Computed values

According to CCSD(T)//PBE0-D3(BJ), the gas-phase reaction CuF2 → CuF + F (remark: a large T1 diagnostic) has an enthalpy of bond dissociation at 298 K of 370.9 kJ mol⁻¹. At the r²SCAN+rVV10 level, AlN with dual cation substitution by Zn (25%) and V (12.5%) in the layered-hexagonal (h-BN-type) phase, layers held planar (no applied stress, one SQS realization with cell contents Al30Zn12V6N48) shows an effective number of nearest neighbors of N of 4.2 and a mean bond length around N of 1.945 Å. According to HSE06 on r²SCAN geometries, an O atom (bonded to 1 In, 1 Ga and 1 Zn; to 1 In, 1 Ga and 2 Zn without the defect; 2.84 Å from the defect) at an O vacancy (charge +2; the missing O was bonded to 1 In, 1 Ga and 1 Zn; nearest metals Zn at 2.3 Å, Ga at 2.7 Å, In at 3.0 Å, In at 3.1 Å and Ga at 3.4 Å) in amorphous mixed oxide of indium, gallium and zinc in the atomic proportions 2:1:2 (remark: such values missed their lab check; a learned potential made the glass) has a ¹⁷O NMR quadrupolar coupling parameter C_Q of -5.02 MHz. According to optB88-vdW//rev-vdW-DF2, Al(CH3)3 on Rh(111) with 7.0 preadsorbed CH3 per nm² (A = 1.01 nm²) (remark: the same calculation in rev-vdW-DF2 missed its lab check on clean surfaces) has a ΔE_ads (negative for stable adsorption) of -0.82 eV. At the PBEsol on HSE06 geometries level, F on O's site next to N on O's site in monoclinic HfO2 in P21/c (charge +1, spin 1/2, on the O site with 3 Hf at a mean 2.08 Å and the O site with 3 Hf at a mean 2.08 Å, about C1 symmetry, nucleus: Hf with 6 O at 2.03 to 2.24 Å and 1 N at 2.18 Å, 2.18 Å from the atom with the most spin) (remark: this charge is never the stable one; the isotropic part lacks core polarization) shows a ¹⁷⁷Hf isotropic hyperfine parameter a_iso of -16.6 MHz and a dipolar ¹⁷⁷Hf hyperfine coupling constant T (A∥ = a_iso + 2T) of -0.29 MHz. At the HSE06-D3(BJ)//r²SCAN+rVV10 level, the reaction O-H* + HfCl4 → O-HfCl3* + HCl at a full inhibitor layer of (dimethylamino)trimethylsilane (bound by SiMe3(NMe2) + H* → SiC3H9* + C2H7N; 2.0 per nm²), less one molecule per cell, on OH/NH-covered β-Si3N4(0001), with 6.0 OH nm⁻² and 6.0 NH nm⁻² (supercell area of 1.50 nm²) (remark: not checked against measurements; the slab has a lower form) shows a ΔE, separated reactants → separated products of -0.42 eV. According to transition-state theory on ωB97M-V//PBE0-D3(BJ), the gas-phase reaction InEt2(hmds) + H2O → InEt(hmds)(OH) + C2H6 (hmds: bis(trimethylsilyl)amido) (remark: not checked against measurements; the barrier from the reactants' complex may be much higher) has a log10 of the reaction frequency per molecule (s⁻¹) in 100 Pa of co-reactant at 200 °C of -4.3, a log10 of the reaction frequency per molecule (s⁻¹) in 100 Pa of co-reactant at 300 °C of -3.2 and a log10 of the reaction frequency per molecule (s⁻¹) in 100 Pa of co-reactant at 400 °C of -2.4. At the a collision-limit estimate on ωB97M-V//PBE0-D3(BJ) level, the gas-phase reaction La(SiMe3)Cl2 → LaCl2 + SiMe3 (remark: not checked against measurements) shows a log₁₀ of the upper-bound high-pressure-limit rate coefficient in s⁻¹ at 200 °C of -7.9, a log₁₀ of the upper-bound high-pressure-limit rate coefficient in s⁻¹ at 300 °C of -3.2 and a log₁₀ of the upper-bound high-pressure-limit rate coefficient in s⁻¹ at 400 °C of 0.0. At the HISS level, missing O atom with F added, near the boundary of amorphous HfO2 on amorphous InGaZn4O7 (in the amorphous HfO2, 1.8 Å away from interface 1) (remark: one site in one model; the defect moves or rebonds away from this site; a lower structure may be missing; not checked against measurements) shows an energy released on binding a free F atom, with the Fermi level at the valence-band maximum of amorphous InGaZn4O7 of 1.06 eV, an energy required to remove the F atom to a free atom, with the Fermi level at midgap of amorphous InGaZn4O7 of 2.76 eV and a F binding energy with EF at the conduction band edge of a-InGaZn4O7 (free-atom reference, positive = bound) of 4.46 eV. At the optB88-vdW//rev-vdW-DF2 level, the bond-breaking step RuO3* → RuO2* + O* on oxygen-precovered ruthenium (0001), 9.8 O nm⁻² (A = 1.02 nm²) (remark: the same calculation in rev-vdW-DF2 missed its lab check on clean surfaces' barriers) shows an activation energy (Ea) relative to the adsorbed reactant state of 0.47 eV, a reverse reaction barrier with respect to separately adsorbed products of 0.69 eV and a ΔETS relative to the clean surface (gas-phase reference for both) of 1.75 eV. At the PBEsol on HSE06 geometries level, a Cl substitutional in cubic diamond (C) (charge -1, spin 1, about C2v symmetry) shows a total spin population on the C atoms of 1.64 electrons and a total spin population on the Cl atoms of 0.36 electrons. According to r²SCAN on r²SCAN+rVV10 geometries, one NH3 molecule in amorphous Si4O5N2 (at one cell's bottleneck, in a ring of 7 Si, 3 N and 4 O atoms, centred 2.03 Å from the nearest atom of the undisturbed glass, closest contact H to O 1.94 Å) (remark: not checked against measurements; a learned potential made the glass; a lower path may be missing) has an activation energy for permeation, from the gas phase to the top of the easiest path through the glass of 1.77 eV and a bottleneck energy of the easiest diffusion path through the glass, relative to the most stable site of 2.36 eV.